interstitial H near the interface of SiO2 on the polar faces of Al0.25Ga0.75N (1.0 Å into the amorphous SiO2 from interface 1, the metal face, (0001), of Al0.25Ga0.75N against SiO2, bonded to 1 O at charge +1, bonded to 1 Ga at charge -1) was studied in HSE06 (remark: one site in one model; a metastable level; the H stays a proton, with its electrons on the stack's own atoms; this method missed its lab check), where its (+1/0) charge transition level above the VBM of Al₀.₂₅Ga₀.₇₅N equals 3.57 eV, its trap level (+1/0) below E_C of Al₀.₂₅Ga₀.₇₅N equals 0.15 eV, its (+1/0) charge transition level above the a-SiO₂ VBM equals 4.56 eV, its (+1/0) charge transition level below the CBM of amorphous SiO₂ equals 2.91 eV, its (0/-1) charge transition level above the VBM of Al₀.₂₅Ga₀.₇₅N equals 2.10 eV and its trap level (0/-1) below E_C of Al₀.₂₅Ga₀.₇₅N equals 1.62 eV.
Within HISS, an N vacancy decorated with 2 H atoms in the interfacial region of Al₂O₃ on Al₀.₂₅Ga₀.₇₅N(0001) (depth 1.5 Å in the Al₀.₂₅Ga₀.₇₅N, Ga-polar (0001) face against Al₂O₃, interface 1) (remark: one site in one model; one charge is only metastable; the same calculation in HSE06 missed its lab check) is found to have a (-1/-2) charge transition level above the VBM of Al₀.₂₅Ga₀.₇₅N of 5.22 eV and a (-2/-3) charge transition level above the VBM of Al₀.₂₅Ga₀.₇₅N of 5.17 eV.